First-principles data

NaInO2 (R-3m) by PET-OMat-S (machine-learned potential) => V/N 15.8 A^3/atom
tetragonal AlZr (P4/mmm, tetragonal), ε_[001] = +1.6%, uniaxial by r2SCAN => V/N 19.3 A^3/atom
tetragonal GeMoO4 (I-4m2, tetragonal), P = 6 GPa by PBEsol => V/N 11.4 A^3/atom
tetragonal O6Pb2SnTi (P4/mmm, tetragonal) by MACE-MPA-0+D3(BJ) (machine-learned potential) => V/N 13.0 A^3/atom
rhombohedral CHfNTi (R3m, rhombohedral), ε_[0001] = +2.4%, uniaxial by PBE => V/N 11.2 A^3/atom
monoclinic GeHfSi7Ti7 (Pm, monoclinic), +1.5% (001) biaxial strain by PBEsol => V/N 15.3 A^3/atom
tetragonal AgIn2Sn2 (I4mm, tetragonal), -0.75% (001) biaxial strain by r2SCAN (remark: doubtful: this method may have relaxed the cell to another structure than the given one) => V/N 24.8 A^3/atom
trigonal Ge5Pb3 (P3m1, trigonal) by PBEsol => V/N 27.9 A^3/atom
rhombohedral B5Nb2Ta2W (R-3m, rhombohedral) by PBEsol => V/N 11.7 A^3/atom
hexagonal AlNW2 (P6_3/mmc, hexagonal), -1% (11-20) biaxial strain by PBE => V/N 12.9 A^3/atom
trigonal AlInPSb (P3m1, trigonal) by PBEsol => V/N 27.0 A^3/atom
orthorhombic ordered TiGe0.5Si1.5 (Amm2, orthorhombic) by PBEsol => V/N 14.4 A^3/atom
MgCdZn2O4 (P3m1) by PET-OMat-S (machine-learned potential) => V/N 13.4 A^3/atom
hexagonal B2MgNi3 (P6_422, hexagonal) by PBE => V/N 10.0 A^3/atom
rhombohedral Al3As4Ga2Sb (R3m, rhombohedral), +1.2% (10-10) biaxial strain by PBE => V/N 25.4 A^3/atom
trigonal Cd6S5Se (P3m1, trigonal), +0.8% (10-10) biaxial strain by MACE-MPA-0 (machine-learned potential) => V/N 27.1 A^3/atom